Computed values

Crystal	Space group	Functional	Average volume per atom [Å3/atom]
LuH2S2Cl	P21/m	AM05	18